Computed values

Crystal & Symmetry & System & Theory & Remark & Highest phonon wavenumber at q = 0 (without LO–TO splitting) [cm-1] \\
\hline
CsHO & Cmc2$_{1}$ & +1.5% biaxial strain in the (001) plane & PBEsol & without LO-TO splitting & 3331 \\